DFT results

Crystal  Symmetry  Method  Remark  Energy of mixing ΔE_mix (reference states: LaOH and YOH, both in space group P4/nmm) [meV per atom]
LaYO2H2  P4/nmm  r2SCAN+rVV10  doubtful: it includes the strain energy of another functional's geometry  22.58